* wurtzite beryllium monoxide (P63mc), H interstitial defect (H_i), charge -1, atom: Be with 4 O at 1.58 to 1.67 Å, 3.2 Å from the defect: r2SCAN ΔSCF (remark: such values missed their lab check, which had only other elements) Be 1s XPS chemical shift relative to the defect-free host -0.75 eV, initial-state component of the beryllium 1s XPS chemical shift, referenced to the defect-free host -0.74 eV, final-state contribution to the Be 1s core-level shift relative to the perfect crystal -0.01 eV